DFT (r2SCAN) gives ordered Sc₀.₈Ga₀.₂N (Immm) (fixed Sc₄InN₅ cell) a bulk modulus B of 169 GPa. DFT (LDA) gives Ga4Al4NP7 (Cm) a calculated E_g^dir of 0.236 eV.